Task: estimate the GGA-PBEsol result for BaSrZr2O6 in Fm-3m (remark: without LO-TO splitting).
Answer: ω_max(Γ) 820 cm-1

Q: What does MACE-MPA-0 (machine-learned potential) give for Pd2Pt3 in R-3m (remark: without LO-TO splitting)?
A: The ω_max(Γ) is 189 cm-1.

Q: What does PET-MAD-S 1.6+D3(BJ) (machine-learned potential) give for WMoS2Se2 in P-6m2 (remark: without LO-TO splitting)?
A: The ω_max(Γ) is 426 cm-1.

Task: estimate the GGA-PBEsol result for a sheet of ZrSSe (remark: without LO-TO splitting).
Answer: ω_max(Γ) 320 cm-1

Q: What does RPBE give for a nanosheet of molybdenum disulfide (+1.2% biaxial strain in its plane) (remark: without LO-TO splitting)?
A: The ω_max(Γ) is 443 cm-1.

Task: estimate the PET-OMat-S (machine-learned potential) result for Mg4HfSnSi2N8 in P1 (remark: without LO-TO splitting).
Answer: ω_max(Γ) 822 cm-1

Q: What does GGA-PBEsol give for ordered Sn0.2Si0.8C in P3m1 (+1.5% uniaxial strain along [11-20]) (remark: without LO-TO splitting)?
A: The ω_max(Γ) is 911 cm-1.

Task: estimate the PET-OMat-S+D3(BJ) (machine-learned potential) result for a nanosheet of boron nitride (+2.4% biaxial strain in its plane) (remark: without LO-TO splitting).
Answer: ω_max(Γ) 1224 cm-1

Q: What does GGA-PBEsol give for anti-Ruddlesden–Popper Ca4As2O in I4/mmm (+1% uniaxial strain along [001]) (remark: without LO-TO splitting)?
A: The ω_max(Γ) is 433 cm-1.

Task: estimate the GGA-PBEsol result for silicon in C2/m (+1.6% biaxial strain in the (001) plane, other dimensions held) (remark: without LO-TO splitting).
Answer: ω_max(Γ) 519 cm-1
Measurements on unstrained Si (diamond, Fd-3m) find a highest zone-centre phonon of 521 cm⁻¹ (Raman scattering).

Q: What does PBE+D3+SOC give for InGaPSb in Pmm2 (remark: without LO-TO splitting)?
A: The ω_max(Γ) is 300 cm-1.

Task: estimate the GGA-PBEsol result for CdZnSeTe in P3m1 (on the lattice of MgZnSeTe) (remark: without LO-TO splitting).
Answer: ω_max(Γ) 216 cm-1